First-principles data

Q: What does HSE06@PBE give for a HfSiO4(010) slab (Cmmm) (thickness t = 6.5 Å)?
A: The VBM depth below vacuum is 8.65 eV.

Task: estimate the DFT (PBEsol) result for ordered Si0.125Ge0.875 (R3).
Answer: average DOS within approximately ±0.4 eV of the Fermi level 0.192 states/eV per atom and mixing energy relative to Si and Ge in the Ia-3 structure 9.045 meV/atom

Q: What does DFT (PBE) give for a (001) film of HfO2 (about 8 Å thick, with Se for the outermost O)?
A: The VBM depth below vacuum is 5.73 eV.

Task: estimate the DFT (LDA) result for a (100)-oriented slab of LiAl3 (~10 Å thick, outermost Al replaced by Mg).
Answer: workfunction 3.38 eV